Computed values

| Compound | Symmetry | System | Functional | e²qQ/h of ²⁷Al [MHz] | net unpaired spin inside the atomic Voronoi polyhedron [electrons] |
|---|---|---|---|---|---|
| 2H-AlN | - | Cr-on-Al substitution, charge -1, spin 2, about C3v symmetry, nucleus: Al with 4 N at 1.83 to 1.91 Å, 3.12 Å from the atom with the most spin, mean of 6 alike | DD-PBE0 on HSE06 geometries | -5.06 | 0.019 |
| θ-Al2O3 | C2/m | F on O's site next to F on O's site, charge -1, spin 1/2, on the O site with 3 Al at a mean 1.83 Å and the O site with 3 Al at a mean 1.79 Å, about C1 symmetry, nucleus: Al with 5 O at 1.88 to 2.04 Å, 2.86 Å from the atom with the most spin | DD-PBE0 on HSE06 geometries | -4.91 | 0.242 |
| Si2N2O | Cmc21 | Al on Si's site next to O on N's site, charge +1, spin 1/2, about C1 symmetry, nucleus: Al with 2 O at 1.67 to 1.85 Å and 2 N at 1.78 to 1.90 Å, part of the defect, 1.9 Å from the atom with the most spin | r2SCAN on HSE06 geometries | -13.6 | -0.007 |